{"formula": "HfO6SnTi", "sg": "P312, #149", "case": "pressurized to 4.5 GPa", "xc": "HSE06 hybrid DFT", "theoretical band gap [eV]": 3.73}